- amorphous indium-zinc oxide (2:1 In:Zn), O atom (neighbours Zn at 1.92 Å (which has 3 O), Zn at 1.98 Å (4 O), In at 2.11 Å (5 O), In at 2.57 Å (5 O); 2.47 Å from the defect) at interstitial H (charge -1; as H on metal; nearest metals In at 1.7 Å, Zn at 1.8 Å, In at 2.1 Å, In at 3.3 Å and In at 3.4 Å): LAK ΔSCF on r2SCAN geometries (remark: not checked against measurements; a learned potential made the glass; usually not the lowest form at this charge; without the cell's charged background, about 0.2 eV higher per unit of positive charge) O 1s core-level shift (CLS) from the mean O binding energy in the pristine film -0.21 eV
- amorphous Al2O3 on β-Ga2O3(-201), O atom (bonded to 1 H at 0.97 Å and 3 Al at 1.97 to 2.02 Å; bonded to the added H; 0.9 Å into the amorphous Al2O3 from the interface) at interstitial H (charge +1; 0.5 Å into the amorphous Al2O3 from the interface) in a stack: HSE06 ΔSCF (remark: atoms' shifts narrowly missed their lab check; one small model of the interface; the glass has partly ordered) EB(O 1s, with defect) − EB(O 1s, same atom without defect) 2.94 eV